Calculated properties

According to r²SCAN on r²SCAN+rVV10 geometries, intact adsorbed SiH2Cl2 on clean MgO(100) slab (coverage 0.71 per nm²) (remark: a bond of the surface opens) has a change in vacuum level on adsorption (after minus before) of 0.94 eV.

At the LDA level, w-AlN:Gd with Gd at 8.33% of cation sites ((0001) film at 0% biaxial strain, one quasi-random Al44Gd4N48 cell) (remark: not checked against measurements) shows an a lattice parameter of 3.151 Å and a unit-cell edge c of 4.999 Å.

At the r2SCAN level, t-HfO2:Ga (P42/nmc) with 18.8% Ga on the cation sublattice and 4.69% charge-compensating V_O on the O sublattice (stress-free, one quasi-random Hf26Ga6O61 cell) (remark: the same calculation in r2SCAN+rVV10 missed its lab check; the tetragonal cell is distorted, and is tetragonal only on average) shows an average clamped static dielectric constant of 23.4, a smallest principal component of the clamped static dielectric tensor of 18.7, an intermediate principal static dielectric constant (strain-clamped) of 24.2 and a largest principal static εr at constant strain of 27.2.

According to DD-PBE0 on HSE06 geometries, N on Si's site next to Pt on Si's site in diamond cubic Si (space group Fd-3m) (charge 0, spin 1/2, about C1 symmetry, nucleus: Si with 4 Si at 2.35 to 2.38 Å, 3.81 Å from the atom with the most spin) (remark: this charge is never the stable one; the isotropic part lacks core polarization) has a ²⁹Si isotropic hyperfine coupling constant of -34.7 MHz and an anisotropic HF interaction constant b for ²⁹Si (defined by A∥ = a + 2b) of -4.00 MHz.

According to PBE0-D3(BJ), the gas-phase reaction Sn(NEtMe)2 → SnH(NEtMe) + MeN=CHMe (remark: not checked against measurements) has a ΔH(298 K) of reaction of 114.3 kJ/mol and a reaction entropy at 298 K and 1 bar of 187 J/(mol K).

At the rev-vdW-DF2//r²SCAN+rVV10 level, the initially clean, siloxane-terminated α-quartz SiO2(0001) surface after adsorption of 3.5 HBr molecules per nm² (1.44 nm² cell) (remark: a rebuilt layer, which a real surface needn't reach) shows a vacuum-level shift ΔE_vac from the unmodified surface, with the slab-interior potential as reference of -0.62 eV.

According to transition-state theory on optB88-vdW//r²SCAN+rVV10, the reaction Hf(NMe2)4 → Hf(NMe2)3* + NMe2* (Hf(NMe2)4 = tetrakis(dimethylamido)hafnium) at a full inhibitor layer of butylphosphonic acid (bound by BuPO3H2 → PC4H10O3* + ½ H2; 5.4 per nm²) on clean Cu(111) surface (1.48 nm² cell, gas at 10 Pa) (remark: not checked against measurements; a surface atom is drawn up, over an unknown barrier; from a constrained structure, not a true saddle; its electronic state is in doubt; the final products' energy is unknown; with estimated vibrations) has a log10 of the net turnover frequency in s⁻¹ at 150 °C, neglecting competing reactions of -41.9, a log10 of the net turnover frequency in s⁻¹ at 250 °C, neglecting competing reactions of -34.9 and a log10 of the net turnover frequency in s⁻¹ at 350 °C, neglecting competing reactions of -30.2.

According to HSE06 on r²SCAN geometries, an O atom (bonded to 2 Ga and 1 Zn; 3.31 Å from the defect) at interstitial H (charge +1; as a hydroxyl; nearest metals Zn at 2.4 Å, Zn at 2.5 Å, In at 2.6 Å, Ga at 2.6 Å and In at 2.7 Å) in amorphous In-Ga-Zn oxide (In:Ga:Zn = 1:3:2) (remark: such values missed their lab check; a learned potential made the glass) has a ¹⁷O QCC (C_Q) of 6.05 MHz.

According to HSE06 on r²SCAN+rVV10 geometries, polar orthorhombic (Pca2_1) ZrO2, Al on 3.12% of cation sites, Gd on 3.12% of cation sites, compensating O vacancies on 1.56% of O sites (stress-free, one quasi-random Zr30AlGdO63 cell, lowest unconstrained path found for polarization reversal in 32 formula units) (remark: 4f levels left out) has a theoretical band gap Eg (at the transition state) of 5.49 eV.

At the r2SCAN level, an O atom (bonded to 2 In and 1 Ga; to 2 In, 1 Ga and 1 Zn without the defect; 3.55 Å from the defect) at an O vacancy holding one H (charge -1; as H on metal; the missing O was bonded to 2 In and 1 Zn; nearest metals In at 1.9 Å, Zn at 2.2 Å, In at 2.2 Å, Ga at 3.3 Å and Ga at 3.6 Å) in InGaZnO4 in the amorphous state (remark: not checked against measurements; a learned potential made the glass; it may ionize in a larger cell; metals trap two of the electrons, and in HSE06 such forms are almost never as stable as charge +1; includes a lasting rearrangement of the glass; without the cell's charged background, about 0.2 eV higher per unit of positive charge; with the core hole its sign may differ) shows a ΔEB(O 1s, initial state) with respect to the pristine-film O average of 0.03 eV and an O 1s binding energy shift in the initial-state approximation, relative to the same atom without the defect of 0.06 eV.

According to transition-state theory on CCSD(T)//PBE0-D3(BJ), the gas-phase reaction Ge(OEt)2 → Ge(OH)(OEt) + C2H4 (remark: not checked against measurements) has a log10(k∞/s⁻¹) at 200 °C of -16.3, a log10(k∞/s⁻¹) at 300 °C of -11.0 and a log10(k∞/s⁻¹) at 400 °C of -7.3.

According to B2GP-PLYP-D3(BJ)//ωB97X-D3(BJ), the gas-phase dissociation SbH(NHMe)2 → SbH(NHMe) + NHMe (remark: not checked against measurements) has a bond dissociation energy at 0 K of 2.44 eV.

At the r²SCAN+rVV10 level, the etch step (*N)SiF3 + H2O(g) + H2O(g) → *NH + H2O(g) + SiF3(OH)(g) (H2O breaking the last Si-N back bond, with a second H2O as the proton's relay; once the site has reacted with 2 HF; the site also has a dative bond) on β-Si3N4(0001) with 6.0 NH2 and 6.0 NH per nm² (1.50 nm² cell) (remark: this method missed its lab check on barriers; a higher saddle may lie on the way; other bonds change too; the reference surface relaxed to a lower form) shows a reaction barrier with respect to the adsorbed reactant of 0.98 eV and an ETS − E_separated reactants of -0.21 eV.

At the optB88-vdW//r²SCAN+rVV10 level, HfCl4 adsorbed on a full inhibitor layer of iodoethane (bound by EtI → C2H5* + I*; 1.7 per nm²), less one molecule per cell, on amorphous HfO2 with 6.7×10¹⁴ OH/cm² (1.19 nm² cell) (remark: not checked against measurements; includes a rearrangement of the surface; one patch of a glass that a learned potential made) shows an energy change on adsorption of the intact molecule (negative if bound) of -2.33 eV.

According to ωB97X-D3(BJ), the vapor-phase ligand metathesis of NbBr5 with Al(CH3)3 giving Nb(CH3)Br4 and Al(CH3)2Br has a d(Nb-Br) for the reacting bond of reactant 1 of 2.45 Å, a BO_Mayer(Nb–Br) of the reacting bond in reactant 1 of 1.16, a net charge on the Nb atom in reactant 1 by Hirshfeld partitioning of 0.61 e, a length of the reacting Al–C bond in the second reactant of 1.96 Å, a Mayer's bond order for the reacting aluminum-carbon bond in the second-listed reactant of 1.05 and an Al Hirshfeld charge (reactant 2) of 0.59 e.

At the r²SCAN+rVV10 level, Ti-alloyed polar Pca2₁ Hf0.5Zr0.5O2 with Ti on 3.12% of cation sites (stress-free, one quasi-random Zr16Hf15TiO64 cell) shows an average clamped static dielectric constant of 24.1, a κ along the long axis a (static, fixed strain) of 21.0, a b-axis static k value at fixed strain of 26.2 and an εcc(0) at fixed strain, c being the polar axis of 25.2.